formula	system	theory	Wiberg index of the copper–nitrogen bond to the ligand	minimum Cu–water Wiberg bond order	largest Cu–water Wiberg bond order
[Cu(NCS)(H2O)5]⁺ in aqueous solution	octahedral, doublet, ligand bound by 1 N; ligand, in any protonation state: thiocyanate	ωB97M-V/SMD//B3LYP-D4 with no outer waters	0.29	0.07	0.17